{"compound": "MnScGe", "space_group": "Pnma", "method": "r2SCAN", "remark": "not the ground state", "theoretical density [g/cc]": 5.424, "avg. NN distance rNN [Å]": 2.654, "cell length a [Å]": 6.815, "lattice parameter b [Å]": 3.901, "unit-cell parameter c [Å]": 7.946, "shortest Mn–X distance (X any atom) [Å]": 2.575}
{"compound": "AlSc₂", "space_group": "P6₃/mmc", "method": "rSCAN", "theoretical electronic band gap [eV]": 0.00}
{"compound": "Cu₂C₂N₂TeSe", "space_group": "P3m1", "method": "HSE06", "onset of the high-absorption region (α ≥ 10/μm) [eV]": 3.793, "reflectance R at λ = 589 nm [%]": 15.11, "index of refraction at 589 nm": 2.272, "extinction coefficient κ (λ = 589 nm)": 0.000, "index of refraction at 193 nm": 1.536, "extinction coefficient κ (λ = 193 nm)": 1.012}
{"compound": "ordered Cd₀.₂₅Zn₀.₇₅O", "space_group": "R-3m", "method": "PBEsol", "c33 [GPa]": 278.3, "c44 [GPa]": 58.06, "median optical transition energy E_med [eV]": 6.385, "νH": 0.345, "isotropic aggregate VP [km/s]": 5.893, "transverse wave speed cT in a polycrystalline solid [km/s]": 2.864}